Computed values

(2×1) O overlayer of 0.5 ML coverage on Mo(110), O in threefold hollows, one impact of a neutral 35 eV Ar atom, incidence along the normal, impact parameter b = 1.77 Å to O at height 1.1 Å above the top and b = 1.78 Å to O at height 1.1 Å above the top, aimed 0.1 Å from the highest Mo atom, slab at 0 K, at maximum projectile force by r2SCAN molecular dynamics (remark: one trajectory, not a mean) → force on the projectile 79.2 eV/Å, distance from the projectile to the nearest Mo atom 1.48 Å, depth of the projectile (below the host's highest atom, negative above it) -1.40 Å, kinetic energy of the projectile 5.62 eV
GaAlSb2 (space group P-4m2, #115), Al-site W, ordered alloy by DD-RSH-CAM (remark: a charge may not be stable) → lowest stable charge -1 e
single adatom of Co at a step of type A (square microfacet) on Os(0001) by GGA-PBEsol → energy at the step's foot relative to the terrace -1.157 eV
wet-etch step in which aqueous H2O2 breaks the Ge-O bond of the GeO2 cluster model Ge(OGeH3)(OH)2-OGeH3 while keeping its own O-O bond, plus 3 explicit H2O, etchant conc. 1 M, proceeding associatively by r2SCAN-D4/SMD//B3LYP-D4 (remark: this method missed its lab check; the change with temperature is unreliable) → log10 of the Eyring rate per bond in s⁻¹ (80 °C, 1 mol/L of etchant) 5.2
2×1 reconstruction of the clean Ge(001) surface, reaction Ga(C2H5)3(g) → Ga(C2H5)2* + C2H5* (dissociative adsorption; the two halves go to the two atoms of one dimer) at whichever two nearby dimer atoms give the lowest path (bare Ge and bare Ge), periodic surface cell, 2.56 nm² by HSE06-D3(BJ)//r2SCAN+rVV10 (remark: not checked against measurements) → adsorption energy before reaction (negative if bound) -1.36 eV, reaction energy (from the separated reactants to the product) -2.50 eV, reaction energy (from the separated reactants to the product, at the best site found) -2.55 eV
splitting of the silicon model compound SiH(SiH3)2-SiH3 at the Si-Si bond by the HF2⁻ anion in water, 1 extra explicit H2O, 1 M etchant, associative mechanism by LC-ωPBE-D3(BJ)/SMD//B3LYP-D4 (remark: this method missed its lab check; rough, as its top isn't a saddle; with so few waters the barrier may be far off) → Gibbs energy barrier at 25 °C (largest rise from the reactants or any minimum reached first) 140.0 kJ/mol, log10 of the Eyring rate per bond in s⁻¹ (25 °C, 1 mol/L of etchant) -11.7
AlN(10-10), with one NH2 on each top Al and one H on each top N, band of the Al-N stretch of NH2 bonded to Al (mixed with the motion of the slab's own bonds; the lower in wavenumber of 2 such; 5 modes per cell) at the reacting site before the step N-H* + HfCl4 → N-HfCl3* + HCl, 0.9 nm² cell by rev-vdW-DF2 (remark: not checked against measurements) → infrared intensity (per cell, field normal to the surface) 0.0 km/mol
V2N (divanadium nitride) (space group P-31m, #162), B diffusing interstitially, highest saddle point for diffusion in the (001) plane, B coordinated by 6 V by r²SCAN (remark: rough, from a coarse k-mesh) → relaxation volume 6.6 Å³
wurtzite zinc monoxide (space group P6_3mc, #186), O-site vacancy neighboring Zn-site Ag, spin magnetic moments of 1 and 0 μB in charge states +2 and +1, respectively by r²SCAN (remark: one vibration describes it poorly; one charge would lose its carrier to a band; such barriers missed their lab check, and real ones can be far lower) → classical capture barrier from the configuration-coordinate curves (electron capture at charge +2) 0.71 eV, classical capture barrier from the configuration-coordinate curves (hole capture at charge +1) 0.49 eV
TiAlN2 (space group I4_1/amd, #141), V_N–He complex, He environment Ti_2Al_1N_3 by r2SCAN+rVV10 on rescaled r2SCAN geometries (remark: not checked against measurements) → binding energy of interstitial He to the vacancy (positive if they attract, without zero-point energy) 1.44 eV, binding energy of interstitial He to the vacancy (positive if they attract, with zero-point energy from r2SCAN) 1.48 eV
the reaction Ru(PhEt)(chd)* → Ru(cyclo[C(CH2CH2)CHCHCHCHCH])(chd)* + H* on Ru(10-15) precovered with 5.9 O per nm², 1.69 nm² cell, PhEt: ethylbenzene, chd: 1,3-cyclohexadiene by rev-vdW-DF2 (remark: the layer rearranges into a higher form than its reference, and a lower one may exist; the search may have missed a lower arrangement of the layer) → C-H distance in the transition state (breaking bond) 1.60 Å, magnitude of the transition state's imaginary frequency (rigid slab) 683 cm-1, net Bader charge on the adsorbate in the transition state -0.41 e, zero-point correction to the forward barrier -0.13 eV
SiH on Ir(100), cell cross-section 1.19 nm^2 by rev-vdW-DF2 → mean formation energy per adsorbate (10.9 per nm², against SiH4(g) and H2(g)) -2.39 eV, mean formation energy per adsorbate (11.8 per nm², against SiH4(g) and H2(g)) -2.24 eV, mean formation energy per adsorbate (13.4 per nm², against SiH4(g) and H2(g)) -1.96 eV